Computed values

ordered Hf<sub>0.25</sub>Zr<sub>0.75</sub>S<sub>2</sub>, tellurium on the sulfur site (next to 3 Zr) in a sheet, 1 of 24 replaced
functional: HSE06
ionization potential: 6.80 eV

Cs<sub>2</sub>LiCrBr<sub>6</sub> in P-3m1, trigonal, (10-10) slab, 19.3 Å thick
functional: PBEsol
electron affinity: 3.61 eV